At the LAK on r2SCAN geometries level, an O atom (bonded to 2 In and 1 Zn; 3.64 Å from the defect) at an O vacancy holding one H (charge +1; as H on metal; the missing O was bonded to 3 In and 1 Ga; nearest metals In at 1.9 Å, In at 2.1 Å, Ga at 2.4 Å, In at 2.4 Å and Ga at 3.3 Å) in InGaZnO4 in the amorphous phase (remark: such values missed their lab check; a learned potential made the glass; includes a lasting rearrangement of the glass) shows a ¹⁷O quadrupolar coupling constant C_Q of 4.37 MHz.